First-principles data

crystal & symmetry & case & theory & remark & result & measured \\
\hline
FrBe2BO3F2 & R32, rhombohedral & ε_biax = -2% in the (0001) plane & r2SCAN & - & lowest optical phonon at the zone centre (negative if imaginary) 55.01 cm⁻¹; mean electronic relative permittivity 2.311; long-wavelength refractive index (mean over directions) 1.520; birefringence (extraordinary less ordinary index) -0.054 & - \\
BaBeSbH & P3m1, trigonal & - & PET-OMat-S (machine-learned potential) & - & lowest optical phonon at the zone centre (negative if imaginary) 105.3 cm⁻¹ & - \\
Sc3GaAl2N6 & P3m1, trigonal & at the lattice parameters of In3GaAl2N6 & HSE06 & - & lowest optical phonon at the zone centre (negative if imaginary) 72.69 cm⁻¹ & - \\
Li2CaMgBr4Cl2 & P1, triclinic & uniaxially strained by -1% along [010] & PBEsol & - & lowest optical phonon at the zone centre (negative if imaginary) 53.79 cm⁻¹; mean electronic relative permittivity 3.345; long-wavelength refractive index (mean over directions) 1.829 & - \\
CuZn2AlS4 & I-4, tetragonal & - & r2SCAN+D4 & - & lowest optical phonon at the zone centre (negative if imaginary) 90.84 cm⁻¹; mean electronic relative permittivity 5.727; long-wavelength refractive index (mean over directions) 2.393 & - \\
Zn4SSeTe2 & Cm, monoclinic & uniaxially strained by +1.5% along [010] & PBEsol & - & lowest optical phonon at the zone centre (negative if imaginary) 47.51 cm⁻¹ & - \\
ε-InSe & P-6m2 & -1% uniaxial strain along [0001] & rev-vdW-DF2 & - & lowest optical phonon at the zone centre (negative if imaginary) 17.27 cm⁻¹ & - \\
HfGe2 & Cmcm, orthorhombic & uniaxially strained by -1% along [001] & PBEsol & - & lowest optical phonon at the zone centre (negative if imaginary) 79.45 cm⁻¹ & - \\
ZrNiZnAl & P-6m2, hexagonal & - & PBEsol & - & lowest optical phonon at the zone centre (negative if imaginary) 123.4 cm⁻¹; resistivity from phonons at 300 K (in the basal plane) 34.19 μΩ cm; resistivity from phonons at 300 K (along c) 43.07 μΩ cm; electron-phonon coupling constant λ 0.239; electrons' mean free path at 300 K 8.083 nm & - \\
Cd2SiO4 & I4/mmm, tetragonal & - & PBEsol & - & lowest optical phonon at the zone centre (negative if imaginary) 95.37 cm⁻¹; mean electronic relative permittivity 5.019; long-wavelength refractive index (mean over directions) 2.240; birefringence (extraordinary less ordinary index) -0.039 & Cd2SiO4 (Fddd): size of the birefringence 0.014 (at 589 nm) \\
KRb3Cl4F4 & Amm2, orthorhombic & - & MACE-MPA-0 (machine-learned potential) & - & lowest optical phonon at the zone centre (negative if imaginary) 51.94 cm⁻¹ & - \\
LuAuTe2 & R-3m, rhombohedral & - & r2SCAN & - & lowest optical phonon at the zone centre (negative if imaginary) 43.50 cm⁻¹ & - \\
Ge2BiSbSe5 & Cm, monoclinic & uniaxially strained by -0.5% along [100] & r2SCAN & - & lowest optical phonon at the zone centre (negative if imaginary) -74.19 cm⁻¹ & - \\
Ga2AlNSb2 & P3m1, trigonal & - & LDA & - & lowest optical phonon at the zone centre (negative if imaginary) 40.99 cm⁻¹ & - \\
SrTe & P63/mmc, hexagonal & - & r2SCAN & - & lowest optical phonon at the zone centre (negative if imaginary) 79.62 cm⁻¹ & - \\
CaLa2InN & P4/mmm, tetragonal & - & PBEsol & - & lowest optical phonon at the zone centre (negative if imaginary) 40.94 cm⁻¹; resistivity from phonons at 300 K (in the basal plane) 79.64 μΩ cm; resistivity from phonons at 300 K (along c) 75.64 μΩ cm; electron-phonon coupling constant λ 0.335; electrons' mean free path at 300 K 4.443 nm & - \\
Sc2ZnO4 & R3m & - & PET-OMat-S (machine-learned potential) & - & lowest optical phonon at the zone centre (negative if imaginary) 91.92 cm⁻¹; mean lattice thermal conductivity at 300 K 5.777 W/(m K); lattice thermal conductivity across the c axis at 300 K 6.751 W/(m K); lattice thermal conductivity along the c axis at 300 K 3.829 W/(m K); mean lattice thermal conductivity at 300 K with a single isotope of each element 5.825 W/(m K) & - \\
ZrMoS4 & Pmmn, orthorhombic & uniaxially strained by +2.4% along [100] & rVV10 & - & lowest optical phonon at the zone centre (negative if imaginary) 23.78 cm⁻¹ & - \\
Ba4SeTe3 & Pmmm & -2.4% biaxial strain in the (001) plane & r2SCAN & - & lowest optical phonon at the zone centre (negative if imaginary) 39.24 cm⁻¹; mean electronic relative permittivity 5.301; long-wavelength refractive index (mean over directions) 2.302 & - \\
W5TaAl2 & P-4m2, tetragonal & - & PBEsol & - & lowest optical phonon at the zone centre (negative if imaginary) 120.9 cm⁻¹; resistivity from phonons at 300 K (in the basal plane) 25.56 μΩ cm; resistivity from phonons at 300 K (along c) 28.03 μΩ cm; electron-phonon coupling constant λ 0.273; electrons' mean free path at 300 K 7.977 nm & - \\
Mn3Pt & P63/mmc, hexagonal & - & HSE06 & doubtful: a missing or small moment may come from starting with too little spin, or none & lowest optical phonon at the zone centre (negative if imaginary) 96.59 cm⁻¹ & - \\
CNH6F & R3m & +1.5% biaxial strain in the (0001) plane & r2SCAN+D3(BJ) & - & lowest optical phonon at the zone centre (negative if imaginary) 123.5 cm⁻¹ & - \\
ZrAuGe2 & P4/nmm, tetragonal & - & HSE12s & - & lowest optical phonon at the zone centre (negative if imaginary) 23.53 cm⁻¹ & - \\
Na2S & P42/mnm, tetragonal & - & PBEsol & - & lowest optical phonon at the zone centre (negative if imaginary) -45.40 cm⁻¹ & - \\
ScTaP2 & R-3m, rhombohedral & - & optB88-vdW & - & lowest optical phonon at the zone centre (negative if imaginary) 124.4 cm⁻¹ & - \\
Nb4CN & Cmmm, orthorhombic & at the lattice parameters of Hf4CN & HSE06 & - & lowest optical phonon at the zone centre (negative if imaginary) -62.47 cm⁻¹ & - \\
Sr3S2Se & P-3m1 & - & PBEsol & - & lowest optical phonon at the zone centre (negative if imaginary) 84.56 cm⁻¹; mean electronic relative permittivity 5.048; long-wavelength refractive index (mean over directions) 2.247; birefringence (extraordinary less ordinary index) -0.004 & - \\
InB4N3As2 & R3m, rhombohedral & - & MACE-MPA-0 (machine-learned potential) & doubtful: it relaxed to a cell whose proportions differ from the given one's by over 8% & lowest optical phonon at the zone centre (negative if imaginary) 67.98 cm⁻¹ & - \\
antiperovskite Sr3PbO & - & ε_biax = +2% in the (110) plane & AM05 & - & lowest optical phonon at the zone centre (negative if imaginary) 59.44 cm⁻¹ & - \\
CaCrMnP2 & I-4m2, tetragonal & +3% (100) biaxial strain, out-of-plane dimension fixed & r2SCAN & doubtful & lowest optical phonon at the zone centre (negative if imaginary) 109.5 cm⁻¹ & - \\
Hf2MnPd & Fm-3m, cubic & - & r2SCAN & - & lowest optical phonon at the zone centre (negative if imaginary) 150.4 cm⁻¹ & - \\
WPt2 & Immm & - & PBEsol & - & lowest optical phonon at the zone centre (negative if imaginary) 111.8 cm⁻¹ & - \\